First-principles data

SCAN0 gives tetragonal Cs₂MoOI₅ in I4mm, no. 107 (remark: not the ground state) a largest atomic spin magnetic moment of 0.939 Bohr magnetons. DFT (PBEsol) predicts that tetragonal Cs₂SnClBr₅ in I4mm, no. 107 (using the Cs₂GeClBr₅ cell parameters) (remark: without LO-TO splitting) has a highest phonon wavenumber at q = 0 (without LO–TO splitting) of 270 1/cm. DFT-LDA predicts that tetragonal HfNi₃Zn₄ in I4/mmm, no. 139 (using the HfTi₃Zn₄ cell parameters) has a density of states within about 0.2 eV of the Fermi energy of 1.076 states/eV per atom and a largest atomic spin magnetic moment of 0.000 Bohr magnetons. r2SCAN meta-GGA gives hexagonal ScIn₃O₆ in P6̄m2, no. 187 a cell volume per atom of 13.2 Å3/atom. DFT (PBEsol) gives cubic NaAg₃ZrSe₄ in P4̄3m, no. 215 (+2% equibiaxial strain in (111)) a lowest q = 0 optical phonon frequency ν_opt (minus sign if imaginary) of 39.64 1/cm, an average high-frequency dielectric constant of 5.968 and a mean long-wavelength refractive index of 2.443. PBEsol on HSE06 bands + SOC gives zinc blende magnesium telluride a one-third of the trace of the electron mobility tensor at 300 K of 436.1 cm2/V·s, a mean mobility of electrons parallel to the strained plane at T = 300 K of 436.1 cm2/V·s, a cross-plane electron mobility (normal to the strained plane, 300 K) of 436.1 cm2/V·s, a hole mobility μh at 300 K (averaged over directions) of 30.74 cm2/V·s, a mean μp within the strained plane at T = 300 K of 30.74 cm2/V·s and a mobility of holes along the normal to the strained plane at T = 300 K of 30.74 cm2/V·s. DFT (PBEsol) gives orthorhombic Ti₃CuB₄ in Pmmm, no. 47 a bulk modulus B0 of 220 GPa. DFT (PBEsol) predicts that monoclinic AgBTe₂ in C2/m, no. 12 has a density of states within about 0.2 eV of the Fermi energy of 0.282 states/eV per atom, a polycrystalline shear modulus in the Voigt-Reuss-Hill approximation of 19.06 GPa, an aggregate Young's modulus Y (VRH) of 49.53 GPa, a Poisson's ratio (Hill) of 0.300, a longitudinal sound speed in the polycrystalline material of 3.184 km/s and a vt (polycrystal) of 1.703 km/s. SevenNet-l3i5 (machine-learned potential) predicts that Sc2Ni3Pt in R-3m has an E_f of -0.70 eV/atom. DFT-LDA gives triclinic V₂TaWGe₈ in P1̄, no. 2 a density of states within about 0.4 eV of the Fermi energy of 0.371 states/eV per atom. MEAM (force field) predicts that B1 titanium monocarbide (uniaxial ε_[001] = +1.5%, ε⊥ = 0) has an elastic strain energy of 3.808 meV/atom and a uniaxial stress σ (positive in tension) of 7.360 GPa. DFT (PBEsol) gives Rb2KInBr4 in P2/m (+1% uniaxial strain along [001]) an εs of 10.1. HSE06 hybrid DFT predicts that monoclinic BaSrLa₂Au₄Sn₄ in C2/m, no. 12 (remark: doubtful: the cell and its end members may not have kept one structure) has a mixing energy relative to BaLaAu₂Sn₂ and SrLaAu₂Sn₂ in the P3̄m1 structure of -0.658 meV/atom. SevenNet-l3i5 (machine-learned potential) gives tetragonal TaCoGe in P4/nmm, no. 129 (uniaxial [001] strain of +1.5%) a lowest q = 0 optical phonon frequency ν_opt (minus sign if imaginary) of 73.47 1/cm. r2SCAN meta-GGA gives rhombohedral BaYbB₂O₆ in R3̄, no. 148 (remark: doubtful: differences from other cells or methods may come from unequal k-meshes, smearings or other settings; without LO-TO splitting) a highest phonon wavenumber at q = 0 (without LO–TO splitting) of 1240 1/cm. HSE06+D3(BJ) predicts that rhombohedral TiSnPtS₆ in R3, no. 146 (+1.2% equibiaxial strain in (0001)) has a calculated smallest valence-to-conduction band gap at the same k-point of 1.405 eV, an elastic strain energy of 2.732 meV/atom and a half-trace of the in-plane stress tensor (compression negative) of 1.870 GPa.